Simulation summary

Hf2ZrNb2S10 [P3m1], neutral Li interstitial, 45-atom cell, from the pure elements by LDA (remark: doubtful: it includes the strain energy of another functional's geometry) => formation energy -2.15 eV
VOF2 (vanadium oxydifluoride) [Imm2, no. 44], two-dimensional (2D) nanosheet, 2 layers by HSE06+D3 => largest spin moment on one atom 1.078 μB
GeAsF5 [P1, no. 1] by r2SCAN+rVV10 => formation energy -2.21 eV per atom
Pd3S [Cmcm, no. 63], Sb substitutional on Pd (10-fold site), 8.33% Sb by r2SCAN+SOC => density of states within about 0.4 eV of the Fermi level 0.521 states/eV per atom